We ran hybrid DFT (HSE06) on an H interstitial near where Al₂SiO₅ meets the (0001) face of GaN (defect 3.9 Å deep in GaN from interface 1, gallium face (0001) in contact with Al₂SiO₅, attached to 1 N when its charge is +1 and 3 Ga when it is -1) (remark: one site in one model) and found that its net spin moment (charge state +1) is 0.00 μB, its length of the H atom's shortest bond, to N (charge state +1) is 1.008 Å and its intrinsic atomic orbital (IAO) charge of the H atom (charge state +1) is 0.24 e. When O added to a Si dangling bond backed by two C and one N, near the interface between nitrided SiO₂ and the (112̄0) face of 4H-SiC (d = 0.7 Å into 4H-SiC from interface 2) is calculated with hybrid DFT (HSE06) (remark: one site in one model), the net spin moment (charge state -1) is 0.00 μB, the length of the O atom's shortest bond, to Si (charge state -1) is 1.537 Å and the intrinsic atomic orbital (IAO) charge of the O atom (charge state -1) is -1.01 e. We ran hybrid DFT (HSE06) on an O vacancy with added NH near the interface of SiO2 on Si0.75Ge0.25(001) strained to Si (at a depth of 0.3 Å in the Si₀.₇₅Ge₀.₂₅ from interface 1) (remark: one site in one model) and found that its net spin moment (charge state 0) is 0.00 μB. When V_SiH_3 near the interface of amorphous SiO₂ on amorphous InGaZnO₄ (z = 1.8 Å into amorphous SiO₂, with z = 0 at interface 1) is calculated with hybrid DFT (HSE06) (remark: one site in one model), the net spin moment (charge state +1) is 0.00 μB. We ran hybrid DFT (HSE06) on an O vacancy with added N near the interface of orthorhombic HfO₂(100) on amorphous SiO₂ (in o-HfO₂, 0.3 Å away from interface 1) (remark: one site in one model) and found that its net spin moment (charge state 0) is 1 μB, its length of the N atom's shortest bond, to Si (charge state 0) is 1.691 Å, its intrinsic atomic orbital (IAO) charge of the N atom (charge state 0) is -0.73 e and its largest Hirshfeld spin of one atom, on N (charge state 0) is 0.72 μB. When interstitial H near the interface of orthorhombic Hf0.5Zr0.5O2(100) on amorphous SiO2 (1.8 Å into the amorphous SiO2 from interface 1, bonded to 1 O at charge +1, bonded to 1 Si at charge -1) is calculated with hybrid DFT (HSE06) (remark: one site in one model; its depth differs with its charge), the net spin moment (charge state +1) is 0.00 μB, the length of the H atom's shortest bond, to O (charge state +1) is 0.966 Å and the intrinsic atomic orbital (IAO) charge of the H atom (charge state +1) is 0.41 e. We ran RPBE-D3(0) on r²SCAN+rVV10 geometries on a single P atom on free-standing monolayer 1H-MoS₂ with O substituting one S in the top layer (site reached from the underside) and found that its net spin moment is 1 μB. When a regular As-As bond near the interface of Al2O3 on As-terminated GaAs(001) (1.5 Å into the GaAs from interface 2, the lower As-terminated (001) face of GaAs against Al2O3, at a site bonded to 1 Al + 1 As + 2 Ga) is calculated with hybrid DFT (HSE06) (remark: one site in one model; a charge may be bound only by the small cell), the net spin moment (charge state -1) is 1 μB, the shortest distance across the site, As-As (charge state -1) is 2.45 Å and the largest Hirshfeld spin of one atom, on As (charge state -1) is 0.29 μB. We ran hybrid DFT (HSE06) on a Ge dangling bond (backed by three Ge) with added Cl near the interface of Al2O3 on Ge(001) (0.3 Å into the Ge from interface 1, the upper (001) face of Ge against Al2O3) (remark: one site in one model; the passivant also bonds to other atoms) and found that its net spin moment (charge state 0) is 0.00 μB, its length of the Cl atom's shortest bond, to Ge (charge state 0) is 2.237 Å and its intrinsic atomic orbital (IAO) charge of the Cl atom (charge state 0) is -0.16 e. When an O vacancy near the interface of HfO2/SiO2 on Si(001) (model 2) (3.1 Å into amorphous HfO₂ from interface 3 (the second SiO₂/HfO₂ interface), site bonded to 3 Hf) is calculated with hybrid DFT (HSE06) (remark: one site in one model), the net spin moment (charge state 0) is 0.00 μB and the shortest distance across the vacancy, Hf-Hf (charge state 0) is 3.23 Å. When an interstitial O defect in the near-interface region of model 2 of the SiO₂/Si(001) stack (8.2 Å into the Si from interface 2, bonded to 2 Si at charge 0) is calculated with hybrid DFT (HSE06) (remark: one site in one model), the net spin moment (charge state 0) is 0.00 μB, the length of the O atom's shortest bond, to Si (charge state 0) is 1.616 Å and the intrinsic atomic orbital (IAO) charge of the O atom (charge state 0) is -0.92 e. We ran hybrid DFT (HSE06) on a V_O–NH complex near the HfO₂/Si(001) interface (in amorphous HfO₂, 0.3 Å from interface 1, where the upper (001) face of Si meets HfO₂) (remark: one site in one model) and found that its net spin moment (charge state 0) is 0.00 μB. We ran hybrid DFT (HSE06) on interstitial O near the interface of amorphous Al2O3 on amorphous SiO2 (5.6 Å into the amorphous SiO2 from interface 1, bonded to 1 O + 1 Si at charge +1, bonded to 2 Si at charge -2) (remark: one site in one model) and found that its net spin moment (charge state -2) is 0.00 μB, its length of the O atom's shortest bond, to Si (charge state -2) is 1.617 Å and its intrinsic atomic orbital (IAO) charge of the O atom (charge state -2) is -0.93 e. We ran hybrid DFT (HSE06) on an Se-for-N substitution at a dangling-bond N back-bonded to two Si, near the Si₃N₄/Al₀.₂₅Ga₀.₇₅N interface on the polar faces (a-Si₃N₄/Al₀.₂₅Ga₀.₇₅N(0001̄) N-face, interface 2, 1.8 Å into the a-Si₃N₄) (remark: one site in one model) and found that its net spin moment (charge state +2) is 0.00 μB, its length of the Se atom's shortest bond, to N (charge state +2) is 2.001 Å and its intrinsic atomic orbital (IAO) charge of the Se atom (charge state +2) is 0.20 e. When one He atom on free-standing graphene with a trivacancy (in the physisorbed state) is calculated with HSE06-D3(BJ) on r²SCAN+rVV10 geometries, the net spin moment is 1 μB. We ran hybrid DFT (HSE06) on Si on Ga's site with added H near the interface of Si3N4 on the polar faces of GaN (3.3 Å into the GaN from interface 1, the Ga face, (0001), of GaN against Si3N4) (remark: one site in one model) and found that its net spin moment (charge state 0) is 0.00 μB. We ran hybrid DFT (HSE06) on oxygen interstitial near the heterointerface of an amorphous Al₂O₃ film on amorphous InGaZn₄O₇ (amorphous Al₂O₃ layer, 0.3 Å away from interface 2, bonded to 3 aluminum atom(s) when the charge is 0 and 3 when it is -2) (remark: one site in one model; the defect moves or rebonds away from this site) and found that its net spin moment (charge state -1) is 1 μB, its length of the O atom's shortest bond, to Al (charge state -1) is 1.736 Å, its intrinsic atomic orbital (IAO) charge of the O atom (charge state -1) is -0.91 e and its largest Hirshfeld spin of one atom, on O (charge state -1) is 0.62 μB. We ran hybrid DFT (HSE06) on interstitial O near the interface of SiO₂ on the polar faces of GaN (6.2 Å into the amorphous SiO2 from interface 1, the Ga face, (0001), of GaN against SiO2, bonded to 1 O + 1 Si at charge +1, bonded to 1 Ga + 1 Si at charge -2) (remark: one site in one model; its depth differs with its charge) and found that its net spin moment (charge state +1) is 1 μB, its length of the O atom's shortest bond, to O (charge state +1) is 1.289 Å, its intrinsic atomic orbital (IAO) charge of the O atom (charge state +1) is -0.18 e and its largest Hirshfeld spin of one atom, on O (charge state +1) is 0.48 μB.